Task: estimate the r²SCAN result for vacant O site near the boundary between non-crystalline SiO2 and non-crystalline InGaZnO4 (model 2) (1.2 Å into the amorphous InGaZnO4 from interface 1, total charge 0, reaction: the O vacancy + H2 → 2 H on its cations) (remark: one path at one site in one model; the products have a lower arrangement; not checked against measurements).
Answer: energy of the final state relative to the neutral site alone and H2 in the gas 0.44 eV

Task: estimate the r2SCAN+rVV10 result for V_O near the a-ZrO2/a-Al2O3 interface (0.1 Å into the amorphous Al2O3 from interface 1, total charge 0, reaction: the O vacancy + H2 → 2 H on its cations) (remark: one path at one site in one model; the H2 is bound to the site; not checked against measurements).
Answer: energy of the final state relative to the neutral site alone and H2 in the gas -0.76 eV

Q: What does HISS give for intact In–O bond near the amorphous Al2O3/amorphous In3GaZn2O8 interface (3.3 Å into the amorphous In3GaZn2O8 from interface 2, total charge 0, reaction: In-O + H2 → In-H + H-O) (remark: one path at one site in one model; the bonds that change differ from those named; an end point may not be fully relaxed; the path dips below its end; not checked against measurements)?
A: The energy of the final state relative to the neutral site alone and H2 in the gas is 0.56 eV.

Task: estimate the r²SCAN result for V_O near the a-Al2O3/a-InGaZnO4 interface (2.0 Å into the amorphous Al2O3 from interface 2, total charge 0, reaction: the O vacancy + H2 → 2 H on its cations) (remark: one path at one site in one model; may include a change elsewhere in the stack; not checked against measurements).
Answer: energy of the final state relative to the neutral site alone and H2 in the gas -0.37 eV

Q: What does r²SCAN give for an O vacancy near the interface of monoclinic HfO2(001) on amorphous SiO2 (1.5 Å into the monoclinic HfO2 from interface 1, total charge 0, reaction: the O vacancy + H2 → 2 H on its cations) (remark: one path at one site in one model; the H2 is bound to the site; not checked against measurements)?
A: The energy of the final state relative to the neutral site alone and H2 in the gas is -1.54 eV.

Task: estimate the RPBE result for V_O near the a-HfO2/a-InGa3Zn2O8 interface (5.5 Å into the amorphous HfO2 from interface 2, total charge 0, reaction: the O vacancy + H2 → 2 H on its cations) (remark: one path at one site in one model; the H2 is bound to the site; may include a change elsewhere in the stack; not checked against measurements).
Answer: energy of the final state relative to the neutral site alone and H2 in the gas -0.52 eV

Q: What does HISS give for an O vacancy near the interface of amorphous Al2O3 on bixbyite In2O3(001) (2.4 Å into the bixbyite In2O3 from interface 1, total charge 0, reaction: the O vacancy + H2 → 2 H on its cations) (remark: one path at one site in one model; the products have a lower arrangement; not checked against measurements)?
A: The energy of the final state relative to the neutral site alone and H2 in the gas is 0.23 eV.

Q: What does HSE06 give for V_O near the a-Al2O3/a-InGa3Zn2O8 interface (1.2 Å into the amorphous Al2O3 from interface 1, total charge 0, reaction: the O vacancy + H2 → 2 H on its cations) (remark: one path at one site in one model; the products have a lower arrangement; not checked against measurements)?
A: The energy of the final state relative to the neutral site alone and H2 in the gas is 0.41 eV.

Task: estimate the RPBE result for an O vacancy near the interface of amorphous Al2O3 on β-Ga2O3(-201) (5.0 Å into the amorphous Al2O3 from interface 1, total charge 0, reaction: the O vacancy + H2 → 2 H on its cations) (remark: one path at one site in one model; not checked against measurements).
Answer: energy of the final state relative to the neutral site alone and H2 in the gas 0.19 eV

Task: estimate the HISS result for intact Ga–O bond near the amorphous Al2O3/amorphous InGaZn4O7 interface (0.3 Å into the amorphous InGaZn4O7 from interface 1, total charge 0, reaction: Ga-O + H2 → Ga-H + H-O) (remark: one path at one site in one model; an end point may not be fully relaxed; the products have a lower arrangement; not checked against measurements).
Answer: energy of the final state relative to the neutral site alone and H2 in the gas 1.90 eV

Q: What does HSE06 give for a regular Zn-O bond near the interface of amorphous HfO2 on amorphous InGaZnO4 (0.4 Å into the amorphous HfO2 from interface 1, total charge 0, reaction: Zn-O + H2 → Zn-H + H-O) (remark: one path at one site in one model; the products have a lower arrangement; not checked against measurements)?
A: The energy of the final state relative to the neutral site alone and H2 in the gas is 1.83 eV.

Task: estimate the HSE06 result for intact Hf–O bond near the amorphous HfO2/amorphous InGaZn4O7 interface (0.9 Å into the amorphous HfO2 from interface 1, total charge 0, reaction: Hf-O + H2 → Hf-H + H-O) (remark: one path at one site in one model; an end point may not be fully relaxed; not checked against measurements).
Answer: energy of the final state relative to the neutral site alone and H2 in the gas 1.57 eV

Q: What does HISS give for an O vacancy near the interface of HfO2/SiO2 on the Si(001) substrate (1.1 Å into the amorphous HfO2 from interface 2, the first interface of SiO2 with HfO2, total charge 0, reaction: the O vacancy + H2 → 2 H on its cations) (remark: one path at one site in one model; the H2 is bound to the site; not checked against measurements)?
A: The energy of the final state relative to the neutral site alone and H2 in the gas is -1.78 eV.